Calculated properties

r2SCAN+rVV10 gives 1L-GaSe on polar 1L-In2Te3 (α-In2Se3 type) (2×2 on √3×√3R30°, polar layer lattice-matched by strain, shift on flipping the polar layer from P away from GaSe to P toward it) (remark: not checked against measurements) a change in energy of 0.51 meV/Å², a change in the electrostatic potential step (vacuum above minus below) of 1.935 V, a change in the conduction band offset (GaSe's edge minus the polar layer's) of -0.930 eV and a change in the mean electrostatic potential at GaSe's atoms relative to the polar layer's of 0.941 V. binary-encounter-Bethe (BEB) theory on G0W0 levels//ωB97X-D3(BJ) gives gaseous PbI3 (name: lead triiodide) (remark: this method missed its lab check; too low, as an outer core shell is left out) a peak total electron-impact ionization cross section of 21.6 Å². r2SCAN+rVV10 predicts that ZrO2 (polar orthorhombic Pca2₁) doped with Mg on 6.25% of the cation sublattice and charge-balanced by vacancies on 3.12% of O sites (Zr30Mg2O62 SQS (one configuration), (001) film strained biaxially by 0%, collective polarization reversal, o-t-o path) (remark: the polar phase is strongly distorted) has a mean travel of the anions relative to the cations of 0.454 Å and an effective charge of an anion over its travel of -1.98 e. PBE0-D3(BJ) on r2SCAN+rVV10 geometries predicts that the reaction C=C + NH3 → C(NH2)-CH of one molecule with one C=C bond in a-C:H with a hydrogen content of 36 at.% (simulation cell C96H54) (at one 1.34 Å bond picked as typical, with the attacked C bonded to 1 H and 2 C, and the double bond's other C to 3 C at angles of 117° and 126° to the bond) (remark: the same calculation in r2SCAN+rVV10 missed its lab check on reaction energies; the glass is a bond-switching model) has a reaction energy (from the free gas and the empty glass, negative if favourable) of 1.13 eV.